DFT results

formula; symmetry; case; method; result
Au2Ag6Bi; Immm; at 1.5 GPa; r²SCAN; calculated energy gap 0.0 eV
trigonal Al3Ni2Ru4Ti3; P-3m1; -; MACE-MPA-0 (machine-learned potential); atomic volume 14 Å³ per atom